Simulation summary

1. MgZn2WO6 in R3, Cu substituting for Zn (3-fold site), 1 in 8: DFT-PBEsol (remark: doubtful: the run may have ended in a false, metastable or unconverged electronic or spin state) substitution energy 2.48 eV
2. Zn₃CdSe₃Te in P3m1, trigonal: DFT-PBEsol Voigt–Reuss–Hill shear modulus 21.07 GPa, modulus of elasticity (Hill average) 56.09 GPa, elastic tensor component C11 81.99 GPa, elastic tensor component C12 42.04 GPa, elastic tensor component C13 35.25 GPa, elastic tensor component C33 110.3 GPa
3. Y5RhPd4 in P4/mmm, (101) surface, 6.8 Å film: vdW-DF3-opt2 calculated band-gap energy 0.00 eV
4. Zr₂HfSrN₄ in R3m, rhombohedral, neutral V_Hf center, 32-atom supercell: DFT-PBEsol N(E) within ~0.4 eV of EF 0.184 states/eV per atom
5. Ra2Na3AgSi2S8 in P2: HSE12s 50th-percentile optical transition energy 7.635 eV
6. (001)-oriented Mo₂Nb₂Zr surface in Cmcm, orthorhombic, 9.3-Å-thick slab: hybrid DFT (HSE06) vacuum work function 4.56 eV
7. Sn₇Pd₅ in I4mm, tetragonal, neutral V_Pd center (10-fold site), 36-atom host supercell, Sn-rich regime: hybrid DFT (HSE06) (remark: doubtful: it includes the strain energy of another functional's geometry) E_form 0.38 eV
8. Zr2O, (010) film, about 8 Å thick, with Ti for the outermost Zr: hybrid DFT (HSE06) vacuum work function 3.37 eV
9. (100)-oriented AlBN₂ surface in P-4m2, tetragonal, 4.2-Å-thick slab: TASK EA 2.98 eV
10. (001)-oriented BiPtSe surface in P2₁3, cubic, 6.4-Å-thick slab: hybrid DFT (HSE06) calculated band-gap energy 0.66 eV [experimental value: bulk BiPtSe (pyrite type): band gap 0 eV (a metal, no gap)]
11. (11-20)-oriented BiKSeTe surface in R3m, rhombohedral, 8.7-Å-thick slab: DFT-PBEsol EA 3.07 eV
12. PtSn₂TiSe₈ in P3m1, trigonal: B3LYP calculated width of the largest electronic gap close to EF 0.761 eV, calculated HOMO-LUMO gap 0.761 eV